DFT results

[DFT-r2SCAN] a-Ga₂O₃ with interstitial O, at a site where it relaxes in charge state 0 to a peroxide ion, with O–Ga bonds of 1.93 and 1.96 Å on one O and 2.03 and 2.12 Å on the other (remark: a learned potential made the glass; not checked against measurements, and a related check on crystals missed; a single hole may be bound too weakly; one site in one model; a lower form of another sort isn't counted): correlation energy U = -0.68 eV
[r²SCAN+rVV10] SiCl₂ on a (2×2)-O overlayer at fcc hollows on Ir(111), θ_O = 1/4 ML, intact molecule, surface coverage 0.98 nm^-2 (remark: not checked against measurements; a bond of the surface opens): E_ad (negative values indicate attraction to the surface) = -4.42 eV
[r²SCAN+rVV10//rev-vdW-DF2] I-transfer step from adsorbed BHI₂ to the Mo(321) surface, BHI₂* → BHI* + I* (remark: not checked against measurements): ΔE_rxn (species adsorbed separately) = -3.48 eV
[r²SCAN with HSE06 band edges] zincblende BP in F4̄3m, cubic, copper interstitial defect (Cuᵢ), atoms exchanged with reservoirs of the pure elements (remark: a lower state may be missing; not checked against measurements): formation energy with the Fermi level at midgap = 4.00 eV, stable charge state q at midgap E_F = 1 e